DFT results

Compound; Symmetry; Method; CIELAB lightness; a*; b* value; Chroma C*
Ba3Au4Zn7; C2/m; r²SCAN; 82; 1; 2; 3
MoCr2MnO8; Cmmm; r2SCAN+U; 59; -1; 10; 10
AlNi3Ti2; P4/mmm; r²SCAN; 71; -6; -7; 9
Mg2LaGeN; Cmcm; r²SCAN; 73; -1; 3; 3
Zn3IrBa; P4/nmm; r²SCAN; 62; -4; -8; 9
Zn6Ni6Sc; Immm; r²SCAN; 82; 4; 6; 8
Sn3Ti5As; P63/mcm; r²SCAN; 73; 1; 1; 2
La5Au; P4/mmm; r²SCAN; 83; 1; -3; 3
GaSrGe; Imm2; r²SCAN; 68; -7; -5; 9
LaRhAuSi2; I-4m2; r²SCAN; 73; 0.00; 5; 5
ZrNb2; I4/mmm; r²SCAN; 81; 2; 5; 5
Pr3MnBi5; P63/mcm; r2SCAN+rVV10; 78; -1; 2; 2
PdZnAl; I4mm; r²SCAN; 79; 2; 5; 5
CrW5; Cmmm; r²SCAN; 79; 0.00; -1; 1
La6AuIn; I4/mmm; r²SCAN; 87; -2; 3; 4
G-phase Ni16Mg6Ge7; -; r²SCAN; 80; 3; 12; 12
NbHf3O; Pm-3m; r²SCAN; 80; 0.00; 6; 6
In3Li13; Fd-3m; r²SCAN; 86; 7; 16; 18
cubic HgCsCl3; Pm-3m; r2SCAN+rVV10; 44; 0.00; -1; 2
PtPd4CrP; P4/mmm; r²SCAN; 82; -1; 4; 4
LaY2MgO; P4/mmm; r²SCAN; 82; -5; 4; 6
Sr2RuNbO6; I4/m; r²SCAN; 60; 5; 5; 7
Mo6Ta5Zr; Immm; r²SCAN; 76; 2; 2; 3
In4CuPd; I422; r²SCAN; 86; 0.00; -1; 1